Calculated properties

## zinc-blende SiGe, S_{Si}, atomically ordered alloy, net charge +1, point symmetry -43m
RPBE at r²SCAN's lattice results
remark: the cell may be too small
average S–Ge bond length (4 bonds of the defect S, 64-site supercell, single k-point): 2.517 Å